DFT-r2SCAN gives ThTe (space group P63/mmc) a density of 9.43 g/cc, an atomisation energy per atom of 5.27 eV per atom and a D(E_F) of 0.88 per eV per atom. When ThTe (CsCl type, Pm-3m) is measured, the density is 10.61 g/cm³ (X-ray density).
DFT-r2SCAN predicts that PdCuSn (space group P63/mmc) has a modulus of rigidity of 14 GPa and a Young's modulus of elasticity of 41 GPa.
r2SCAN+rVV10 predicts that Gd2GeI2 (space group P-3m1) has a V/N of 33 A^3/atom.
DFT-r2SCAN predicts that LiBi2FeS5 (space group P2/m) has a largest site-resolved magnetic moment of 3.41 Bohr magnetons, a magnetisation μ_0M of 0.00 T and a FM stabilisation energy against the most favourable competing order of -495 meV per magnetic atom.
DFT-r2SCAN gives Th3P2 (space group I41/amd) a V/N of 29 A^3/atom.
G₀W₀@r2SCAN gives KH2AsO4 (space group Fdd2) a theoretical E_g,dir − E_g (G0W0, no excitonic effects) of 0.00 eV.
r2SCAN+U gives Na2FeCl2F4 (space group C2/m) a density of 2.84 g/cc and a decomposition energy (negative if stable) of 125 meV/atom.
DFT-r2SCAN predicts that NaHP2O6 (space group Cc) has an E_form of -2.1 eV per atom.